Q: What does r2SCAN+rVV10 give for the band of the skeletal bend at CH bonded to two C and Hf (the lower in wavenumber of 2 such; 4 modes per cell) at the reacting site after the step O-Hf(C5H5)2Cl* + H2O → O-Hf(C5H5)2(OH)* + HCl (earlier: HfCp2Cl2 binds at O-H and loses Cl as HCl) on α-cristobalite SiO2(101) with 4.9 single silanols per nm² (1.6 nm² cell) (remark: such values missed their lab check in r2SCAN+rVV10; the product may have lower forms)?
A: The harmonic wavenumber of the band's lowest mode is 628 cm-1 and the harmonic wavenumber of the band's highest mode is 640 cm-1.